Simulation summary

[ωB97M-V/SMD//B3LYP-D4 with no outer waters] [Pd(C10H12N2O8)]2− in water, square planar, singlet, ligand bound by 2 amine N and 2 carboxyl O; ligand, in any protonation state: ethylenediaminetetraacetate: Wiberg bond order from Pd to the ligand's amine N = 0.40, lowest Wiberg bond order from Pd to the ligand's carboxyl O = 0.30, highest Wiberg bond order from Pd to the ligand's carboxyl O = 0.31